Ta2NbSi6 (C222) by SevenNet-l3i5 (machine-learned potential) -> V/N 14.7 Å³/atom
K, (111) surface slab, about 12 Å thick, with Na for the outermost K by LDA (remark: doubtful) -> mean density of states in a window of roughly ±0.2 eV centred on EF 0.782 states/eV per atom
B11 TiAg (P4/nmm), (100) surface, 7.2 Å film by PBEsol (remark: doubtful) -> mean density of states in a window of roughly ±0.2 eV centred on EF 0.936 states/eV per atom
monoclinic CuCdMg4O6 (P2/m, no. 10), neutral oxygen vacancy defect (Vac_O) (site 4 of 4), 24-atom cell by LDA (remark: doubtful) -> M_tot per cell 0.001 μB
rhombohedral CdIr4 (10-11) (R-3m, no. 166), 9.5 Å film by PBEsol -> work function Φ 4.94 eV
tetragonal NaH (I4/mmm, no. 139), neutral interstitial hydrogen (H_i), under +1% of biaxial strain in the (001) plane, 32-atom cell by LDA -> M_tot per cell 1 μB, largest atomic spin magnetic moment 0.220 μB
tetragonal SiAl2 (I4/mmm, no. 139) by LDA -> mean density of states in a window of roughly ±0.4 eV centred on EF 0.390 states/eV per atom
tetragonal AgLaSb2 (100) (P4/nmm, no. 129), 8.8 Å film by PET-OMAD-S (machine-learned potential) -> γ_surf 0.76 J/m^2
orthorhombic LaBO3 (010), 5.1 Å film by PBEsol -> γ_surf 1.29 J/m^2
zinc-blende AlAs (110) (F-43m, no. 216), 10.1 Å film by HSE06 -> calculated lowest direct bandgap 1.942 eV [observed: bulk AlAs (zincblende, F-43m): smallest direct gap = 3.14 eV (300 K, transmission)]
rhombohedral NbBiLi2O6 (R-3, no. 148) by r2SCAN -> calculated band gap 1.91 eV
InAlSeTe (P3m1), Cd substituting for In (next to 1 Al and 3 Te), 1 in 8 by LDA (remark: doubtful: the moment doesn't fit the electron count, so bands are partly filled on this k-mesh) -> M_tot per cell 0.555 μB, largest atomic spin magnetic moment 0.076 μB
rhombohedral Al2NP (R-3m, no. 166), sulfur on the phosphorus site (S_P), 1 in 7 by MACE-MPA-0 (machine-learned potential) -> substitution energy -0.85 eV
orthorhombic SnSiO4 (010) (Cmmm, no. 65), 12.7 Å film by r2SCAN -> γ_surf 1.40 J/m^2
tetragonal BNbS4 (I41/amd, no. 141) by MACE-MPA-0 (machine-learned potential) -> elastic constant C44 39.64 GPa, maximum phonon frequency at Γ (simulation cell) 585.6 cm^-1, νH 0.340, polycrystalline P-wave velocity 6.288 km s⁻¹, vt (polycrystal) 3.095 km s⁻¹, ΘD (elastic) 396.6 K
monoclinic Ge4SSeTe2 (Pm, no. 6), nanosheet, 1 layer by rev-vdW-DF2 -> conduction-band effective mass 0.19 m_e